Simulation summary

formula  space group  functional  theoretical bandgap energy [eV]
NbNi3  Pm-3n  HISS  0.0